## HfVAl2N2 (space group Amm2)
DFT-r2SCAN results
volume: 12.2 Å³ per atom